DFT results

formula & symmetry & method & remark & E$_f$ [eV per atom] \\
\hline
In3Ga2As3PSb & Cm & DFT (LDA) & doubtful: it includes the strain energy of another functional's geometry & -0.16 \\
hexagonal Ni$_2$SnSb & P-6m2 & vdW-DF & doubtful: it includes the strain energy of another functional's geometry & -0.01 \\